Simulation summary

1. the gas-phase reaction HfCp2Cl2 + Si(NH2)3 → HfCp2Cl + SiCl(NH2)3, second reactant: a molecular model of a K centre, which is a threefold Si with an unpaired electron; surface modeled: silicon nitride: ωB97X-D3(BJ) activation entropy ΔS‡ at 298 K and 1 bar for the doublet pathway from isolated reactants -184.2 J/(mol K), ΔZPE‡ (doublet, relative to separated reactants) 2.4 kJ mol⁻¹
2. CCC* + C* formation from the star isomer of C4* on the (110) surface of molybdenum, star-C4: three bare carbon atoms around a fourth: RPBE//rev-vdW-DF2 (remark: not checked against measurements) reaction energy E_rxn, non-interacting separate adsorbates -1.46 eV
3. Pd2Si (P-62m), antisite disorder, long-range order parameter 0.76, where 1 is ordered and 0 random: LDA on PBEsol geometries (remark: the lattice partly rebuilt itself on relaxing; a cell changed shape, which a film might not allow; not fully relaxed) N(EF) 0.28 states/(eV atom), energy per atom relative to the perfect crystal 0.152 eV/atom
4. Cl⁺ fragment ion production via e⁻ + MoSCl4 → MoSCl3 + Cl⁺ + 2e⁻ in the gas phase: B2GP-PLYP-D3(BJ)//ωB97X-D3(BJ) (remark: not checked against measurements) thermodynamic energy threshold E_thr at 0 K 15.35 eV
5. hexagonal Co (P63/mmc, hexagonal), unsupported 1.39-nm-thick nanosheet with (0001) faces, made, 7 monolayers: GGA-PBEsol N(EF) 0.852 states/(eV atom)
6. MgAl2O4 spinel (Fd-3m), Fe on Al's site: DD-RSH-CAM shortest Fe–O bond length, q = -1 2.07 Å, iron displacement from the lattice site in the -1 charge state 0.00 Å
7. monoclinic InGaZnO4 (P2/m, monoclinic), Si incorporated on the Ga sublattice neighboring Li incorporated on the Zn sublattice, Ga and Zn ordered in rows, charge +1, spin 1/2, about C1 symmetry, nucleus: In with 6 O at 2.15 to 2.25 Å, 3.11 Å from the atom with the most spin: DD-PBE0 on HSE06 geometries (remark: the isotropic part lacks core polarization) ¹¹⁵In isotropic hyperfine constant -14.3 MHz, ¹¹⁵In dipolar hyperfine coupling T (A∥ = A_iso + 2T) -0.54 MHz
8. orthorhombic YPd2Ge (Pnma, orthorhombic), r2SCAN-relaxed structure, c < b < a: LAK + Boltzmann transport with a constant mean free path (remark: the same calculation in r2SCAN missed its lab check; so anisotropic that a polycrystal's value can lie far from the mean) Hall carrier concentration nH at 295 K (from the magnitude of the mean RH) 2.58 ×10²² cm⁻³, Hall mobility at 295 K divided by the mean free path in nm 0.750 cm2/V·s
9. HCl-mediated Ge–O bond scission in the GeO2 model cluster Ge(OH)3-OGe(OH)3 in water, associative mechanism, 3 additional explicit waters, preformed etchant complex at 1 mol/L: LC-ωPBE-D3(BJ)/SMD//B3LYP-D4 (remark: this method missed its lab check; in ωB97M-V/SMD it lies below a neighboring minimum, so is no barrier from that side) ΔG_TS1 relative to the sum of the isolated reactants (Ge–Cl bond making, T = 25 °C) 23.4 kJ mol⁻¹, Gibbs free energy of the second transition state (H transfer) relative to the separated reactants at 25 °C 15.5 kJ mol⁻¹
10. interstitial Cl in amorphous In-Ga-Zn oxide (In:Ga:Zn = 1:1:2), at a site where it rests at charge -1 as a chloride ion, with Cl bonded to Zn at 2.37 Å, In at 2.68 Å, Fermi level at the conduction band minimum, against ½Cl2: HSE (remark: a learned potential made the glass; not checked against measurements; one site in one model) formation energy in charge state -1 -1.51 eV
11. methyl-terminated OSG (SiCOH) with Me/Si ≈ 0.67 (Si27C18O45H54 cell), one HF molecule, at the transition state in the bottleneck of one simulation cell, centered 1.49 Å from the nearest atom of the unperturbed glass, shortest contact H···O 1.56 Å: r²SCAN+rVV10 (remark: the glass is a bond-switching model; what the saddle joins is unconfirmed; a lower path may be missing; the top is approximate, as no saddle converged) highest harmonic vibrational wavenumber of the guest in the rigid glass 3270 cm⁻¹, ω_harm of the guest (2nd highest mode, fixed host) 910 cm⁻¹, 3rd largest harmonic wavenumber of the guest species with the host immobilized 740 cm⁻¹, harmonic vibrational frequency of the guest's 4th highest mode with the glass atoms frozen 260 cm⁻¹, harmonic vibrational frequency of the guest's 5th highest mode with the glass atoms frozen 140 cm⁻¹
12. bilayer of WSSe (Se-W-S from the bottom) on MoSSe (Se-Mo-S from the bottom) sliding from AbA BaB to AbA CbC stacking, registry given bottom first, anions in caps, strained to a shared lattice constant a: r²SCAN+rVV10 (remark: not checked against measurements) switchable 2D sheet polarization (half the size of the change in dipole per area normal to the plane) 0.061 pC/m, AbA BaB interlayer binding energy 22.05 meV/Å², activation barrier Ea for lateral sliding from the AbA BaB stacking order 23.42 meV per unit cell, activation energy per unit area for sliding away from the AbA BaB registry 2.582 meV/Å², barrier to interlayer slip out of AbA CbC stacking 4.64 meV per unit cell, maximum interlayer shear stress for sliding out of AbA BaB stacking 562 MPa
13. Si36N22C28H54 model of a-SiCN:H at 39 at% H, reaction Si-C + HF → Si-F + H-C of one molecule with one Si-C bond, bond with the minimum transition-state energy among those sampled: rev-vdW-DF2 on r²SCAN+rVV10 geometries (remark: barely checked against measurements; the glass is a bond-switching model; probably about 0.2 eV too low, to judge by coupled cluster on molecules) activation energy relative to the molecule's lowest-energy state next to the bond 0.55 eV
14. solid In(Me)3, molecular crystal, space group R3: rev-vdW-DF2 density ρ 1.762 g/cc, lattice constant a 22.079 Å, lattice constant c 6.426 Å, wavenumber of the softest optical mode at Γ 25 cm⁻¹
15. amorphous In-Ga mixed oxide with a molar In-to-Ga ratio of 1:1, Ga atom (bonded to 5 O; 3.44 Å from the defect) at interstitial H (charge -1; as H on metal; nearest metals In at 1.8 Å, Ga at 2.1 Å, In at 2.3 Å, Ga at 3.3 Å and In at 3.4 Å): HSE06 on r²SCAN geometries (remark: such values missed their lab check; a learned potential made the glass; usually not the lowest form at this charge) ⁷¹Ga quadrupole coupling constant (C_Q) -8.8 MHz
16. gaseous PO, name: phosphorus monoxide: r²SCAN-D4//ωB97X-D3(BJ) (remark: not checked against measurements) first vertical ionization energy 8.67 eV, adiabatic ionization energy 8.61 eV, E(neutral) − E(anion) with both at the neutral equilibrium geometry 1.19 eV, AEA 1.31 eV, vertical detachment energy of the anion 1.38 eV